First-principles data

Formula, System, Functional, Remark, Result
pristine (0001) facet of β-phase Si3N4, "surface N atom (bonded to 2 Si, and to Ti of the adsorbate; 0.3 Å below the adsorbate-free surface's top heavy atom; N-Si 1.68 to 1.72 Å, N-adsorbate Ti 2.34 Å) beside reacted Ti(NMe2)4 (split into C6H18N3Ti (on N and Si) and C2H6N (on Si)), coverage 0.67 × 10¹⁴ cm⁻²", r2SCAN ΔSCF on r2SCAN+rVV10 geometries, "its lab check passed, but had no case like this; the surface is metastable, as it has a lower form; other products may be lower", "N 1s BE (vs. E_vac of the adsorbate-free surface, one-point calibration to experiment) 401.72 eV; N 1s core-level shift with respect to the substrate line -0.92 eV; ΔBE_initial(N 1s) vs. substrate peak -0.49 eV; relaxation contribution to the N 1s chemical shift with respect to the substrate peak -0.43 eV"
uncovered (100) face of copper, "N atom (bonded to N, and to 2 Cu of the surface) of intact adsorbed N2O, coverage 0.99 × 10¹⁴ cm⁻²", r2SCAN ΔSCF on r2SCAN+rVV10 geometries, "at best metastable, as a reacted form is lower", BE(N 1s) relative to the Fermi edge with single-line experimental calibration 397.28 eV
α-cristobalite SiO2(101) surface with 4.9 single silanol groups per nm², "N atom (in C6H18N3Zr; bonded to 2 H and Zr; accepting an H bond from O) of the adsorbed product of the step O-Zr(NEtMe)3* + NH3 → O-Zr(NH2)(NEtMe)2* + HNEtMe (earlier: Zr(NEtMe)4 binds at O-H and loses NEtMe as HNEtMe), coverage 0.61 × 10¹⁴ cm⁻²", PBEsol ΔSCF on r2SCAN+rVV10 geometries, "its lab check passed, but had no case like this; the product may have lower forms", "N 1s BE (vs. E_vac of the adsorbate-free surface, one-point calibration to experiment) 403.38 eV"
hydroxylated (001) surface of anatase TiO2 with 4.7 terminal OH groups per nm², "N atom (in C7H20NSi, which has no bond to the surface; bonded to H, 2 C and Si; donating an H bond to O) of reacted SiMe3(NEt2) (turned into C7H20NSi (with H from the slab, with no bond to the surface)), coverage 0.78 × 10¹⁴ cm⁻²", HSE06 ΔSCF on r2SCAN+rVV10 geometries, "its lab check passed, but had no case like this; the real surface's full reconstruction is left out; other products may be lower", "N 1s BE (vs. E_vac of the adsorbate-free surface, one-point calibration to experiment) 406.53 eV"
hydroxylated bixbyite In2O3(111) substrate with 3.4 × 10¹⁴ bridging OH groups/cm², "N atom (in H3N2; bonded to H and N, and to 2 In of the surface) of the adsorbed product of the step OH* + N2H4 → NHNH2* + H2O, coverage 0.56 × 10¹⁴ cm⁻²", HSE06 ΔSCF on r2SCAN+rVV10 geometries, the product may have lower forms, "N 1s BE (vs. E_vac of the adsorbate-free surface, one-point calibration to experiment) 403.36 eV"
"(2×1)-reconstructed Ge(100) surface with one Ge–OH and one Ge–H per dimer, all Ge–OH on the same side of the row", "N atom (in C9H17N2Zr; bonded to 2 C and Zr; accepting an H bond from O; one of 2 alike) of the adsorbed product of the step O-H* + ZrCp(NMe2)3 → O-Zr(C5H5)(NMe2)2* + HNMe2, coverage 0.78 × 10¹⁴ cm⁻²", HSE06 ΔSCF on r2SCAN+rVV10 geometries, "its lab check passed, but had no case like this; the product may have lower forms", "N 1s BE (vs. E_vac of the adsorbate-free surface, one-point calibration to experiment) 402.37 eV"
pristine AlN (10-10) facet, "N atom (bonded to 2 C and Si, and to Al of the surface) of intact adsorbed SiH3(NiPr2), coverage 1.08 × 10¹⁴ cm⁻²", HSE06 ΔSCF on r2SCAN+rVV10 geometries, "its lab check passed, but had no case like this; at best metastable, as a reacted form is lower", "N 1s BE (vs. E_vac of the adsorbate-free surface, one-point calibration to experiment) 404.89 eV; N 1s core-level shift with respect to the substrate line 3.77 eV"
SiO2/4H-SiC(11-20) system with nitrogen incorporation, N atom (bonded to 3 Si at 1.75 to 1.77 Å; 5.9 Å from the defect's centre; 0.9 Å into the 4H-SiC from the interface) at interstitial H (charge -1; 3.5 Å into the amorphous SiO2 from the interface) in a stack, PBEsol ΔSCF on HSE06 geometries, atoms' shifts narrowly missed their lab check; one small model of the interface, binding-energy separation between the N 1s core level and the 4H-SiC VBM (calibrated with one measured line) 396.54 eV
surface-fluorinated (-111)-oriented monoclinic HfO2 (fluorine areal density 18.3 nm⁻²), "N atom (bonded to 2 C and Sn; one of 2 alike) of intact adsorbed Sn(NMe2)4, coverage 0.76 × 10¹⁴ cm⁻²", HSE06 ΔSCF on r2SCAN+rVV10 geometries, "its lab check passed, but had no case like this; the surface is metastable, as it has a lower form; a bond of the surface opens", "N 1s BE (vs. E_vac of the adsorbate-free surface, one-point calibration to experiment) 405.73 eV"
"bare cubic TaN(100), distorted", "surface N atom (bonded to 5 Ta, and to Hf of the adsorbate; 0.5 Å below the adsorbate-free surface's top heavy atom) beside intact adsorbed HfI4, coverage 0.65 per nm²", r2SCAN ΔSCF on r2SCAN+rVV10 geometries, "its lab check passed, but had no case like this; the thin slab distorts; the surface is metastable, as it has a lower form; the slab is probably too thin, so it may be 0.4 eV off", BE(N 1s) relative to the Fermi edge with single-line experimental calibration 398.20 eV; N 1s core-level shift with respect to the substrate line -0.22 eV; ΔBE_initial(N 1s) vs. substrate peak -0.23 eV; relaxation contribution to the N 1s chemical shift with respect to the substrate peak 0.01 eV
uncovered (0001) face of ruthenium, "N atom (bonded to 2 C and Zr, and to Ru of the surface; one of 2 alike) of intact adsorbed ZrCp(NMe2)3, coverage 0.99 × 10¹⁴ cm⁻²", RPBE ΔSCF on r2SCAN+rVV10 geometries, "its lab check passed, but had no case like this; partly dissociated, with a bond stretched by over 18%", BE(N 1s) relative to the Fermi edge with single-line experimental calibration 398.62 eV
bare TiN(100), "N atom (bonded to 2 H and C, and to Ti of the surface) of intact adsorbed MeNH2, coverage 0.86 per nm²", PBEsol ΔSCF on r2SCAN+rVV10 geometries, "its lab check passed, but had no case like this", BE(N 1s) relative to the Fermi edge with single-line experimental calibration 400.82 eV; N 1s core-level shift with respect to the substrate line 3.39 eV